{"formula": "TiIrCoAl", "sg": "F-43m", "xc": "PBEsol+DMFT", "maximum dynamically screened moment of a d shell in the paramagnetic state [μ_B]": 0.702, "instantaneous d-shell moment (maximum over sites) [μ_B]": 1.543, "m*/m_band": 2.192}
{"formula": "Nb3Si2", "sg": "P4/mbm", "xc": "PBEsol+DMFT", "maximum dynamically screened moment of a d shell in the paramagnetic state [μ_B]": 0.125, "instantaneous d-shell moment (maximum over sites) [μ_B]": 1.732, "m*/m_band": 1.102}